formula; symmetry; case; method; remark; result
baddeleyite-type hafnium oxide; -; Cu at an interstitial site next to an Y substitutional on Hf, in its lowest form at each charge; HSE06; "the supercell may bias an open shell's anisotropy; not checked against measurements"; "min eig(P_ij), elastic dipole tensor, q = +1, E_F − E_VBM = 0 (positive for expansion) 10.3 eV; median eigenvalue of P_ij for q = +1 and E_F = E_v (positive = lattice expansion) 16.1 eV; largest principal value of the elastic dipole tensor in charge state +1 with the Fermi level at the VBM (positive for lattice expansion) 24.0 eV"
wurtzite GaN; P63mc; Sc on Ga's site next to a vacancy of Ga, in its lowest form at each charge; r²SCAN; not checked against measurements; "min eig(P_ij), elastic dipole tensor, q = -2, E_F − E_VBM = 0 (positive for expansion) 7.2 eV; median eigenvalue of P_ij for q = -2 and E_F = E_v (positive = lattice expansion) 9.7 eV; largest principal value of the elastic dipole tensor in charge state -2 with the Fermi level at the VBM (positive for lattice expansion) 12.0 eV"
sapphire (alumina); -; O monovacancy next to a La substitutional on Al, in its lowest form at each charge; HSE06; not checked against measurements; "min eig(P_ij), elastic dipole tensor, q = +2, E_F − E_VBM = 0 (positive for expansion) 13.3 eV; median eigenvalue of P_ij for q = +2 and E_F = E_v (positive = lattice expansion) 18.3 eV; largest principal value of the elastic dipole tensor in charge state +2 with the Fermi level at the VBM (positive for lattice expansion) 41.9 eV"
α-quartz SiO2; P3221; C on O's site next to interstitial Cu, in its lowest form at each charge; HSEsol; not checked against measurements; "min eig(P_ij), elastic dipole tensor, q = -1, E_F − E_VBM = 0 (positive for expansion) 1.7 eV; median eigenvalue of P_ij for q = -1 and E_F = E_v (positive = lattice expansion) 4.8 eV; largest principal value of the elastic dipole tensor in charge state -1 with the Fermi level at the VBM (positive for lattice expansion) 9.2 eV"
4H-silicon carbide; P6_3mc, no. 186; C interstitial next to an Al substitutional on Si, in its lowest form at each charge; HSE06; not checked against measurements; "min eig(P_ij), elastic dipole tensor, q = +1, E_F − E_VBM = 0 (positive for expansion) 14.2 eV; median eigenvalue of P_ij for q = +1 and E_F = E_v (positive = lattice expansion) 18.4 eV; largest principal value of the elastic dipole tensor in charge state +1 with the Fermi level at the VBM (positive for lattice expansion) 27.9 eV"
HZO (HfZrO4); Pc, no. 7; Y substitutional on Zr next to an Al substitutional on Zr, an ordered alloy, in its lowest form at each charge; HSE06; "the pair may not be bound; not checked against measurements"; "min eig(P_ij), elastic dipole tensor, q = -2, E_F − E_VBM = 0 (positive for expansion) 0.0 eV; median eigenvalue of P_ij for q = -2 and E_F = E_v (positive = lattice expansion) 2.8 eV; largest principal value of the elastic dipole tensor in charge state -2 with the Fermi level at the VBM (positive for lattice expansion) 15.3 eV"
silicon (Si); -; substitutional S dopant next to a substitutional B dopant, in its lowest form at each charge; HSE06; -; "lowest eigenvalue of the elastic dipole tensor in charge state 0 (positive for lattice expansion) -12.3 eV; intermediate principal elastic dipole component, charge 0 (sign convention: positive = expansive) -12.3 eV; P_1 in the 0 charge state (elastic dipole principal values ordered P_1 ≥ P_2 ≥ P_3, positive for dilatation of the crystal) 1.2 eV"
alpha-quartz germanium dioxide; -; H at an interstitial site next to an Y substitutional on Ge, in its lowest form at each charge; r²SCAN; not checked against measurements; "lowest eigenvalue of the elastic dipole tensor in charge state 0 (positive for lattice expansion) 0.2 eV; intermediate principal elastic dipole component, charge 0 (sign convention: positive = expansive) 3.4 eV; P_1 in the 0 charge state (elastic dipole principal values ordered P_1 ≥ P_2 ≥ P_3, positive for dilatation of the crystal) 10.9 eV"